spin-polarized r2SCAN+rVV10 on geometries relaxed without spin gives a polar orthorhombic ZrO$_{2}$(111) thin film (space group Pca2_1) with vanadium-terminated VN(111) top and bottom electrodes shorted together (6 cation layers, rock-salt VN strained to match the film, abrupt interfaces, single domain, polarization referenced to cubic fluorite) (remark: the same calculation in HSE06 missed its lab check; the electrode is strained by up to 6.5%; an electrode reconstructed; the film became distorted at an interface) an electron barrier Φ$_{e}$ at the interface with negative bound polarization charge of 0.72 eV, a φ$_{Bn}$ at the interface where P points from the film into the electrode of 0.99 eV, an E$_{F}$ − E$_{V}$ at the interface that the polarisation points away from of 3.65 eV and a hole barrier Φ$_{h}$ at the interface with positive bound polarization charge of 3.38 eV.
ωB97M(2)//PBE0-D3(BJ) predicts that the gas-phase reaction Fe(C5Me5)2 → Fe(C5Me5) + C5Me5 (remark: not checked against measurements; the functionals disagree widely; far from the other functionals) has a BDE_298 of 657.8 kJ/mol.
HSE06 hybrid DFT gives a Ru atom occupying a Hf lattice site in monoclinic hafnium(IV) oxide in P2$_{1}$/c, no. 14 (q = +2, S = 1, approximate C1 symmetry) a net spin magnetization summed over all Hf sites of 0.01 electrons, a net spin magnetization summed over all O sites of 0.61 electrons and a net spin magnetization summed over all Ru sites of 1.38 electrons.
RPBE ΔSCF on r2SCAN+rVV10 geometries predicts that a surface Mo atom (bonded to 10 Mo, and to C and Zn of the adsorbate; 0.2 Å above the adsorbate-free surface's top heavy atom) beside intact adsorbed ZnEt2 on Mo(110) (clean surface) (surface concentration Γ = 0.89 nm⁻²) (remark: its lab check passed, but had no case like this; at best metastable, as a reacted form is lower) has a Mo 3d5/2 core-level binding energy (CLBE, Fermi-level reference, aligned to one measured peak) of 227.73 eV and a Mo 3d5/2 core-level shift with respect to the substrate line of -0.17 eV.
r2SCAN-D4/SMD//B3LYP-D4 with no outer waters gives the solution-phase equilibrium C$_{4}$H$_{5}$NO$_{4}$²⁻ + [Ni(H$_{2}$O)$_{6}$]²⁺ ⇌ [Ni(C$_{4}$H$_{5}$NO$_{4}$)(H$_{2}$O)$_{3}$]⁰ + 3 H$_{2}$O (solvent: water) (ligand, in any protonation state: L-aspartate) (remark: the same calculation in ωB97M-V/SMD missed its lab check; the method's mean absolute error on like measurements is 8.8 log units) a log K for binding at 25 °C of 23.4.
r2SCAN meta-GGA gives Cd on Ga's site next to interstitial H in wurtzite GaN in P63mc (charge 0, Cs symmetry, atom: the defect's H, with 1 N as neighbours) a H···N distance to the nearest acceptor that the N–H bond points toward of 2.2 Å, a N···N distance to the nearest acceptor that the N–H bond points toward of 2.89 Å and a θ(N-H...N) to the closest acceptor in front of the N-H bond of 123 deg.
HSE06 on r2SCAN geometries predicts that an In atom (bonded to 4 O; to 5 O without the defect; 3.82 Å from the defect) at an O vacancy holding one H (charge -1; as H on metal; the missing O was bonded to 1 In, 1 Ga and 2 Zn; nearest metals Ga at 1.7 Å, Zn at 2.1 Å, In at 2.5 Å, Zn at 2.9 Å and Zn at 3.5 Å) in amorphous 4:2:3 indium-gallium-zinc oxide (remark: such values missed their lab check, which had only other elements; a learned potential made the glass; it may ionize in a larger cell; metals trap two of the electrons, and in HSE06 such forms are almost never as stable as charge +1) has a ¹¹⁵In NQCC (C_Q) of 272 MHz.
r2SCAN meta-GGA gives InAs (F-43m) with a substitutional germanium concentration of 1.1×10²¹ cm⁻³ (6.25% of the indium sublattice) (periodically arranged neutral impurities, cell dimensions from r2SCAN+rVV10 for the undoped crystal, no spin-orbit interaction) (remark: not checked against measurements; the doped cell's gap is inverted) an electron–dopant scattering potential (rms matrix element × cell volume) for states 1.03 Å⁻¹ apart and 1.19 eV from the band edge of 120 eV Å³.